Calculated properties

| Compound | Space group | Case | Theory | Result |
|---|---|---|---|---|
| SnAs | I4mm, no. 107 | neutral point defect V_{As}, 32-atom simulation cell | r²SCAN | density of states within about 0.4 eV of the Fermi level 0.299 states/eV per atom |
| MgV2Ga4 | I4/mmm | neutral Mg vacancy, 28-atom cell | PBEsol | density of states within about 0.4 eV of the Fermi level 0.595 states/eV per atom |
| SrPdSn₃ | I4mm, no. 107 | - | PBEsol | density of states within about 0.4 eV of the Fermi level 0.328 states/eV per atom |
| Sn₅Ge₁₁ | P1, no. 1 | neutral point defect V_{Sn} (site 1 of 5), 48-atom simulation cell | HSE06 | density of states within about 0.4 eV of the Fermi level 0.137 states/eV per atom |
| MnNi₁₄Sn | P4/mmm, no. 123 | neutral point defect V_{Ni} (site 5 of 5), 32-atom simulation cell | r²SCAN | density of states within about 0.4 eV of the Fermi level 0.965 states/eV per atom; spin polarisation near the Fermi level -63.79 %; net spin moment of the cell 24.41 μB; largest spin moment on one atom 3.809 μB |
| Y₄TeSe₂ | R3̄m, no. 166 | point defect P_{Se}, 25% P substitution | LDA | density of states within about 0.4 eV of the Fermi level 0.664 states/eV per atom |
| Cu4TeSe5 | Pmmn | - | BEEF-vdW | density of states within about 0.4 eV of the Fermi level 0.592 states/eV per atom |
| HfZr2TiSi8 | Amm2 | - | r²SCAN | density of states within about 0.4 eV of the Fermi level 0.256 states/eV per atom |